[ensemble Monte Carlo (on r²SCAN's valleys corrected by HSE06)] strontium zincate (Pnma): mean electron velocity over the first 50 nm of travel (E = 300 kV/cm) = 1.596 10⁷ cm/s, v_drift (electrons, F = 300 kV/cm) = 1.66 10⁷ cm/s
[ensemble Monte Carlo (on r²SCAN's valleys corrected by HSE06, with an input set by hand)] AlGa2N3 (Imm2), bands: hse06, direction: fastest, kelvin: 300, field: 300, length: 50, height: 1.72 (remark: with an input chosen by hand): mean electron velocity over the first 50 nm of travel (E = 300 kV/cm) = 3.20 10⁷ cm/s, μ_e along the field (Monte Carlo) = 1600 cm²/Vs